First-principles data

PBE gives SiSn (R3m) (-2.25% uniaxial strain along [11-20], other dimensions held) a mean nearest-neighbour distance of 2.540 Å, a min. Sn–1NN distance of 2.592 Å and a first-shell Sn bond distance (max.) of 2.863 Å.
PBE predicts that Y$_{2}$Al$_{3}$BN$_{6}$ (P3m1) (keeping the Sc$_{2}$Al$_{3}$BN$_{6}$ lattice) has a mean nearest-neighbour distance of 1.820 Å and a mean distance between the yttrium site and the 4 closest atoms of 2.117 Å.
PBE gives InAuH$_{2}$O$_{4}$ (Pm) (keeping the YAuH$_{2}$O$_{4}$ lattice) a mean nearest-neighbour distance of 1.455 Å and a mean distance between the indium site and the 7 closest atoms of 2.313 Å.
PBE gives pyrochlore neodymium iridate ((001) plane strained biaxially by +4.5%, remaining dimensions unchanged) a mean nearest-neighbour distance of 2.145 Å, a min. Nd–1NN distance of 2.322 Å and a first-shell Nd bond distance (max.) of 2.642 Å.
PBE+D3(BJ) predicts that BiSeCl (bismuth selenochloride) (Pnma) (keeping the BiSCl lattice) has a mean nearest-neighbour distance of 2.813 Å and a mean distance between the selenium site and the 3 closest atoms of 2.782 Å.
r2SCAN predicts that In$_{2}$GaAs$_{3}$ (Imm2) (keeping the In$_{2}$GaSb$_{3}$ lattice) has a mean nearest-neighbour distance of 2.711 Å and a mean distance between the arsenic site and the 4 closest atoms of 2.780 Å.
PBEsol predicts that delta-AuSn (P6$_{3}$/mmc) ((11$\bar{2}$0) plane strained biaxially by -4.5%, remaining dimensions unchanged) has a mean nearest-neighbour distance of 2.710 Å, a min. Sn–1NN distance of 2.776 Å and a first-shell Sn bond distance (max.) of 2.785 Å.
PBEsol gives a two-dimensional crystal of PtPdS$_{4}$ (-3% in-plane biaxial strain) a mean nearest-neighbour distance of 2.353 Å, an out-of-plane distance between the outermost atoms of 2.576 Å, a min. Pt–1NN distance of 2.354 Å and a first-shell Pt bond distance (max.) of 2.355 Å.
PBE gives GdPtHgCd (F-43m) (+2.4% uniaxial strain along [111], other dimensions held) a mean nearest-neighbour distance of 3.048 Å, a min. Pt–1NN distance of 3.033 Å and a first-shell Pt bond distance (max.) of 3.197 Å.
rev-vdW-DF2 predicts that Al$_{4}$B$_{2}$N$_{3}$Sb$_{3}$ (P3m1) (keeping the Al$_{4}$B$_{2}$N$_{3}$As$_{3}$ lattice) has a mean nearest-neighbour distance of 2.041 Å and a d$_{avg}$ (Sb site to first-shell neighbours) of 2.410 Å.
PBEsol predicts that PbCdTe$_{2}$ (R$\bar{3}$m) ((11$\bar{2}$0) plane strained biaxially by +1%, remaining dimensions unchanged) has a mean nearest-neighbour distance of 3.071 Å, a min. Te–1NN distance of 3.022 Å and a first-shell Te bond distance (max.) of 3.226 Å.
PBEsol gives a two-dimensional crystal of SbAlSe$_{2}$Te (keeping the SbScSe$_{2}$Te lattice) a mean nearest-neighbour distance of 2.738 Å, an out-of-plane distance between the outermost atoms of 6.419 Å and a mean distance between the aluminum site and the 6 closest atoms of 2.738 Å.